Calculated properties

HfTaSi [No. 129], (100) face, thickness t = 7.6 Å
functional: HSE06
density of states within about 0.2 eV of the Fermi level: 0.736 states/eV per atom

In₆GaN₇ [No. 148], neutral point defect Hᵢ, supercell of 28 atoms
functional: r²SCAN
largest shift of a host atom: 0.358 Å

Mg₂YPd₄Al [No. 166]
functional: PET-OMAD-S (machine-learned potential)
volume: 16.6 Å³ per atom

Ta₅VCN₅ [No. 156], neutral point defect Va_C, supercell of 48 atoms
functional: PBEsol+DMFT
largest lasting moment of a d shell in the paramagnet: 0.000 μB
largest instantaneous moment of a d shell: 1.691 μB

Zr₈N₂O₃ [No. 12], (110) face, thickness t = 16.4 Å
functional: PBEsol
surface energy: 2.14 J/m²

Ta₂Pd [No. 129], neutral point defect v_Ta (next to 1 Pd and 13 Ta), 24-atom supercell, Ta-rich conditions
functional: r2SCAN+SOC
remark: doubtful: it includes the strain energy of another functional's geometry
formation energy: 3.48 eV

SrOsO₃ [No. 12], (001) face, thickness t = 16.4 Å
functional: HSE06
ionization potential: 4.90 eV

Pt₃S₂Se₂Te₂ [No. 8], (010) face, thickness t = 7.7 Å
functional: PBEsol
surface energy: 0.97 J/m²

In₂Ga₂Al₃P₇ [No. 160], neutral point defect v_In (site 1 of 2), supercell of 42 atoms
functional: PBEsol+SOC
remark: doubtful: the moment doesn't fit the electron count, so bands are partly filled on this k-mesh
net spin moment of the cell: 1.214 μB
largest spin moment on one atom: 0.286 μB
largest orbital moment on one atom, in size: 0.002 μB

ScAgZnAl [F-43m], (110) surface, 6.8 Å film
functional: PBEsol
surface energy: 1.34 J/m²

SrNi₂Ga₂, (001)-oriented film, about 9 Å thick, orientation given in the ordered crystal's axes, with rhodium in place of the outermost nickel
functional: HSE06
work function: 3.42 eV

In₂GaAs₃ [No. 146], point defect Al_Ga (site 1 of 2), sublattice concentration 1/4
functional: PBEsol
computed gap between filled and empty levels: 0.000 eV

Ti₃Zr₂C₂N₃ [No. 12], (100) face, thickness t = 9.0 Å
functional: MACE-MPA-0 (machine-learned potential)
surface energy: 3.36 J/m²

Fe3Co4Ge2 [P-3m1]
functional: r²SCAN
computed band gap: 0.00 eV

Y₃Au₂Ag₃ [No. 189]
functional: PBEsol
remark: without LO-TO splitting
highest zone-center phonon frequency: 169 cm⁻¹

Rb₂ZrCl₄Br₂ [No. 12]
functional: LDA
remark: doubtful: it includes the strain energy of another functional's geometry
formation energy: -2.12 eV per atom